DFT results

At the HSE06 hybrid DFT level, rhombohedral ordered Ga0.4Al0.6 (10-11) (R-3m, #166) (7.5 Å thick film) (remark: doubtful) shows a density of states within about 0.2 eV of the Fermi level of 0.269 states/eV per atom.

At the r2SCAN+SOC level, tetragonal IrLaGe2Si (I4mm, #107) shows a density of states within about 0.2 eV of the Fermi level of 0.301 states/eV per atom.

According to HSE12, tetragonal ZnAg4Pd5 (110) (P4/mmm, #123) (6.0 Å thick film) has a density of states within about 0.2 eV of the Fermi level of 0.269 states/eV per atom.

At the DFT (PBEsol) level, a (110) film of TiCoNiCu (about 8 Å thick, with Mo for the outermost Cu) shows a density of states within about 0.2 eV of the Fermi level of 0.946 states/eV per atom.

At the r2SCAN meta-GGA level, trigonal GaCo3Ti2 (10-10) (P-3m1, #164) (10.6 Å thick film) (remark: doubtful) shows a density of states within about 0.2 eV of the Fermi level of 0.438 states/eV per atom, a spin polarisation near the Fermi level of 47.81 % and a largest spin moment on one atom of 1.543 μB.

At the DFT (PBEsol) level, rhombohedral Al2CoFe4 (0001) (R-3m, #166) (5.8 Å thick film) shows a density of states within about 0.2 eV of the Fermi level of 0.892 states/eV per atom, a spin polarisation near the Fermi level of -24.44 % and a largest spin moment on one atom of 2.614 μB.

According to r2SCAN meta-GGA, a 2D sheet of monoclinic Mo2NbTa2S10 (Cm, #8) (2 ML) has a density of states within about 0.2 eV of the Fermi level of 0.369 states/eV per atom.

At the r2SCAN meta-GGA level, orthorhombic Al5Co6Ge (010) (Cmmm, #65) (12.0 Å thick film) shows a density of states within about 0.2 eV of the Fermi level of 0.345 states/eV per atom, a spin polarisation near the Fermi level of 2.39 % and a largest spin moment on one atom of 1.128 μB.

At the BEEF-vdW level, orthorhombic CuLa3 (100) (Pnma, #62) (7.0 Å thick film) shows a density of states within about 0.2 eV of the Fermi level of 1.528 states/eV per atom.

According to DFT (PBEsol), monoclinic Al5Ni4Ru (C2/m, #12) has a density of states within about 0.2 eV of the Fermi level of 0.490 states/eV per atom, a shear modulus (Hill average) of 74.43 GPa, a Young's modulus (Hill average) of 196.3 GPa, a Poisson's ratio (Hill average) of 0.319, a longitudinal speed of sound in a polycrystal of 6.573 km/s and a transverse speed of sound in a polycrystal of 3.390 km/s.

According to DFT (PBEsol), hexagonal CrMoW2N4 (11-20) (P-6m2, #187) (7.0 Å thick film) has a density of states within about 0.2 eV of the Fermi level of 0.598 states/eV per atom.

According to DFT-LDA, orthorhombic SnNi2Ce2 (Immm, #71) has a density of states within about 0.2 eV of the Fermi level of 2.323 states/eV per atom, a spin polarisation near the Fermi level of 11.68 % and a largest spin moment on one atom of 0.114 μB.

At the HSE06 hybrid DFT level, the (001) surface of Ba2AgO4 (I4/mmm) (6.4 Å film) shows a density of states within about 0.2 eV of the Fermi level of 0.070 states/eV per atom.

At the DFT (PBEsol) level, the (100) surface of Ti2VSi2 (P4/mbm) (6.4 Å film) shows a density of states within about 0.2 eV of the Fermi level of 0.924 states/eV per atom, a spin polarisation near the Fermi level of -4.58 % and a largest spin moment on one atom of 1.071 μB.

According to optPBE-vdW, tetragonal MnCu4Se4 (001) (I-42m, #121) (16.7 Å thick film) has a density of states within about 0.2 eV of the Fermi level of 0.436 states/eV per atom, a spin polarisation near the Fermi level of 86.45 % and a largest spin moment on one atom of 3.348 μB.

At the r2SCAN meta-GGA level, tetragonal Pd2BaP4 (100) (I4/mmm, #139) (13.6 Å thick film) shows a density of states within about 0.2 eV of the Fermi level of 0.180 states/eV per atom.

At the BEEF-vdW level, tetragonal Ga2Rh2Y (100) (P4/nmm, #129) (8.4 Å thick film) shows a density of states within about 0.2 eV of the Fermi level of 0.499 states/eV per atom.

According to LDA (VWN), Pt2Au (I4/mmm) has a density of states within about 0.2 eV of the Fermi level of 1.309 states/eV per atom and a mean Fermi velocity of 3.500 10⁵ m/s.

According to r2SCAN meta-GGA, rhombohedral Zn3Sc4Si (10-10) (R-3m, #166) (5.4 Å thick film) has a density of states within about 0.2 eV of the Fermi level of 0.929 states/eV per atom.

According to r2SCAN meta-GGA, cubic AlCoIrMg (110) (F-43m, #216) (12.6 Å thick film) has a density of states within about 0.2 eV of the Fermi level of 0.434 states/eV per atom, a spin polarisation near the Fermi level of -32.80 % and a largest spin moment on one atom of 1.667 μB.

At the MS-PBEl level, MgLaCuZn (F-43m) shows a density of states within about 0.2 eV of the Fermi level of 0.491 states/eV per atom and a mean Fermi velocity of 4.461 10⁵ m/s.

According to TASK, Mg4ZrZn5 (P4/mmm) (remark: doubtful) has a density of states within about 0.2 eV of the Fermi level of 0.277 states/eV per atom.

At the DFT (PBEsol) level, orthorhombic Ti2HfN2 (010) (Immm, #71) (6.1 Å thick film) shows a density of states within about 0.2 eV of the Fermi level of 0.511 states/eV per atom.

At the HSE06 hybrid DFT level, the (100) surface of AuAg4In (Cmmm) (8.2 Å film) (remark: doubtful) shows a density of states within about 0.2 eV of the Fermi level of 0.267 states/eV per atom.

At the r2SCAN+SOC level, orthorhombic MoHfGe (100) (Pnma, #62) (13.9 Å thick film) shows a density of states within about 0.2 eV of the Fermi level of 0.502 states/eV per atom.

At the MS-B86bl level, tetragonal Cu4Pt5 (I4/mmm, #139) shows a density of states within about 0.2 eV of the Fermi level of 0.954 states/eV per atom.

At the r2SCAN+rVV10 level, the (001) surface of ScTiNi (Pnma) (14.7 Å film) shows a density of states within about 0.2 eV of the Fermi level of 0.860 states/eV per atom.

According to r2SCAN meta-GGA, monoclinic Pd7Mn3 (100) (C2/m, #12) (20.3 Å thick film) (remark: not the ground state) has a density of states within about 0.2 eV of the Fermi level of 0.567 states/eV per atom, a spin polarisation near the Fermi level of -27.16 % and a largest spin moment on one atom of 4.287 μB.

According to HSE06 hybrid DFT, trigonal Al6Cu3Ir (11-20) (P3m1, #156) (4.1 Å thick film) has a density of states within about 0.2 eV of the Fermi level of 0.378 states/eV per atom.

According to optPBE-vdW, tetragonal ZnCuTi4 (110) (P4/mmm, #123) (6.2 Å thick film) has a density of states within about 0.2 eV of the Fermi level of 1.756 states/eV per atom.

According to DFT-LDA, tetragonal Rh3Mn2Mg (101) (P4/mmm, #123) (11.4 Å thick film) has a density of states within about 0.2 eV of the Fermi level of 0.939 states/eV per atom, a spin polarisation near the Fermi level of 50.86 % and a largest spin moment on one atom of 3.765 μB.

At the HSE06 hybrid DFT level, monoclinic VNbHf2N4 (Cm, #8) shows a density of states within about 0.2 eV of the Fermi level of 0.155 states/eV per atom.